First-principles data

| Compound | Case | Functional | Remark | Quadrupole coupling C_Q of ²H [MHz] | Field-gradient asymmetry η |
|---|---|---|---|---|---|
| low-density a-InGaZnO4 (ρ = 5.53 g/cm³) | H atom (neighbours Zn at 1.71 Å (which has 3 O), In at 2.15 Å (5 O); nearest O at 2.63 and 2.70 Å) at an O vacancy holding one H (charge -1; as H on metal; the missing O was bonded to 1 In, 1 Ga and 1 Zn; nearest metals Zn at 1.8 Å, In at 2.4 Å, Ga at 2.8 Å, In at 2.9 Å and Zn at 3.0 Å) | LAK on r²SCAN geometries | such values missed their lab check, which had only other elements; a learned potential made the glass; metals trap two of the electrons, and in HSE06 such forms are almost never as stable as charge +1; includes a lasting rearrangement of the glass | 0.050 | 0.13 |